Calculated properties

Within hybrid DFT (HSE06), monoclinic Ba5Se2S2Te in Cm is found to have a theoretical bandgap of 2.71 eV.
ScZrRuCo in P4mm was studied in hybrid DFT (HSE06), where its DOS near EF (about ±0.2 eV) equals 0.341 states/eV per atom and its DOS spin polarization near EF equals 34.30 %.
cubic NaBi2 in Fd-3m was studied in r2SCAN+D3(BJ) (remark: doubtful), where its DOS near EF (about ±0.4 eV) equals 0.523 states/eV per atom.
Within hybrid DFT (HSE06), a neutral Zr vacancy (site 1 of 7) in Zr7C3N4 in Cm (42-atom cell) is found to have a DOS near EF (about ±0.4 eV) of 0.203 states/eV per atom.
A (11-20)-oriented surface of hexagonal BaGeAs in P-6m2 (9.2 Å thick layer) was studied in hybrid DFT (HSE06), where its work function φ equals 3.16 eV.
A (100)-oriented surface of orthorhombic PtSiS in Pca21 (8.6 Å thick layer) was studied in DFT-PBEsol, where its ionisation energy equals 4.94 eV.
In the lab, bulk In2S3 (β, I41/amd) shows a band gap of 2.0 eV (direct). Within HSE06+D3, a sheet of monoclinic diindium trisulfide in Cm (1L nanosheet) is found to have a theoretical bandgap of 2.43 eV.
tetragonal Sc3Co2Pd in P4/mmm was studied in r2SCAN+rVV10, where its net magnetic moment μ equals 0.16 μB per atom.
trigonal Y3AsS2 in P-3m1 was studied in DFT-PBEsol, where its bulk modulus B0 equals 95 GPa.
Within DFT-PBEsol, the (110) surface of InNiSb in F-43m (8.7 Å film) is found to have a surface energy σ of 0.72 J/m^2.
Within DFT-PBEsol, a neutral Se antisite on the Ag site (SeAg) in rhombohedral AgSn2TeSe3 in R-3m (28-site supercell) is found to have a DOS near EF (about ±0.4 eV) of 0.347 states/eV per atom.
Within DFT-PBEsol, tetragonal LaN2 in I4/mmm is found to have a DOS near EF (about ±0.4 eV) of 0.579 states/eV per atom.
A (11-20)-oriented surface of trigonal FeCo3Pd2 in P3m1 (6.5 Å thick layer) was studied in DFT-PBEsol, where its DOS near EF (about ±0.2 eV) equals 1.070 states/eV per atom, its DOS spin polarization near EF equals -64.33 % and its maximum site-projected spin moment equals 2.991 μB.
A neutral La monovacancy (VLa) (site 2 of 3) in monoclinic La5Ti2O12 in C2/m (38-atom supercell, elemental reference states) was studied in DFT (r2SCAN), where its E_form equals 15.44 eV.
Within DFT-PBEsol, Pb replacing In (PbIn) (site 3 of 5) in monoclinic In5N3P2 in Cm (1/15 substitution) is found to have an energy of substitution of 1.29 eV.
Within DFT (r2SCAN), a (0001)-oriented surface of rhombohedral Nb3W in R-3m (5.6 Å thick layer) is found to have a surface energy σ of 2.82 J/m^2.